Simulation summary

P at the Σ5 (001) twist grain boundary in bcc Mo (1 solute atom per 0.99 nm²) was studied in RPBE (remark: the same calculation in r2SCAN missed its lab check), where its segregation energy from a substitutional site in bulk Mo (negative if bound) (most stable site) equals -1.58 eV.